LAK on r2SCAN geometries gives an O atom (bonded to 2 In, 1 Ga and 1 Zn at 1.95 to 2.37 Å) in low-density amorphous InGaZnO4 (5.53 g/cm³) (defect-free, melt-quenched sample 7) (remark: such values missed their lab check; a learned potential made the glass) a C_Q (e²qQ/h) of ¹⁷O of 2.72 MHz.